Computed values

ωB97M-V without VV10//ωB97X-D3(BJ) gives gaseous InMe2(hfac) (name: (hexafluoroacetylacetonato)dimethylindium) a dipole moment of 2.25 D.
ωB97M-V without VV10//ωB97X-D3(BJ) predicts that gaseous AlBrI2 (name: bromodiiodoaluminium) has a dipole moment of 0.36 D.
ωB97M-V without VV10//ωB97X-D3(BJ) gives gaseous Al(NEt2)3 (name: tris(diethylamido)aluminium) a dipole moment of 0.26 D.
scalar-relativistic r2SCAN gives the nitrogen–antimony neutral-atom pair in isolation (lowest state found, a positive value means Sb is the positive end of the dipole) a μ at 1.6 Å separation of 3.37 D and a μ at 1.8 Å separation of 3.61 D.